Computed values

Task: estimate the GGA-PBEsol result for the (110) Sc5SiS4 surface (I4/m) (5.8 Å film).
Answer: γ_surf 0.98 J m-2

Q: What does MACE-MPA-0+D3(BJ) (machine-learned potential) give for the (11-20) CaHgO2 surface (R-3m) (7.1 Å film)?
A: The γ_surf is 0.83 J m-2.

Q: What does r2SCAN meta-GGA give for the (110) surface of Zr4Ag (I4/m) (5.0 Å film)?
A: The γ_surf is 2.11 J m-2.

Task: estimate the GGA-PBEsol result for the (110) surface of Ti2Mo2Rh (I4/mmm) (4.4 Å film).
Answer: γ_surf 2.61 J m-2

Task: estimate the MACE-MPA-0 (machine-learned potential) result for the (010) surface of Y3Co2Sn3 (C2/m) (6.5 Å film).
Answer: γ_surf 1.35 J m-2

Task: estimate the r2SCAN meta-GGA result for the (110) surface of Pd2Ag2Al (I4/mmm) (6.1 Å film).
Answer: γ_surf 1.28 J m-2

Task: estimate the r2SCAN meta-GGA result for the (100) surface of Zr2Ni2In (Cmmm) (7.8 Å film).
Answer: γ_surf 1.95 J m-2

Q: What does GGA-PBEsol give for the (11-20) CoNi5 surface (P-6m2) (6.1 Å film)?
A: The γ_surf is 2.75 J m-2.

Q: What does r2SCAN meta-GGA give for the (100) WPtNi2 surface (I-4m2) (5.5 Å film)?
A: The γ_surf is 2.92 J m-2.

Q: What does HSE06 hybrid DFT give for the (001) Co2Ni surface (I41/amd) (15.5 Å film) (remark: doubtful: it includes the strain energy of another functional's geometry)?
A: The γ_surf is 1.27 J m-2.

Task: estimate the rMS-RPBEl result for the (010) TlCdSb surface (Pnma) (4.9 Å film) (remark: doubtful: it includes the strain energy of another functional's geometry).
Answer: γ_surf 0.26 J m-2

Task: estimate the r2SCAN meta-GGA result for the (10-10) Zr2N surface (P-3m1) (11.3 Å film).
Answer: γ_surf 2.39 J m-2